| Crystal | Space group | Case | Functional | Mean bond length d_Al–O from the defect Al to its 3 nearest O atoms (96-atom host supercell, 1×1×1 k-mesh) [angstrom] | Total spin moment m_spin [μ_B] |
|---|---|---|---|---|---|
| ordered Hf0.5Zr0.5O2 | Pc | Al substitutional on Zr, polar orthorhombic phase, alternating Hf and Zr (001) layers, charge state -1, C1 symmetry | r²SCAN | 1.933 | 0 |